DFT results

transition-state theory on HSE06-D3(BJ)//r2SCAN+rVV10 run on methylated amorphous SiO2 (a model of SiOCH), with 2.8 Si-CH3 and 1.4 OH per nm², pentakis(dimethylamido)tantalum adsorbed on a full inhibitor layer of acetic acid (bound by AcOH + OH* → C2H3O2* + H2O; 0.7 per nm²), 1.45 nm² cell, gas at 10 Pa (remark: not checked against measurements; one patch of a glass that a learned potential made; the slab may have a lower form; with estimated vibrations) finished: log10 of the fractional coverage of physisorbed or chemisorbed intact molecules in equilibrium with the gas at 250 °C, not counting reactions = -9.3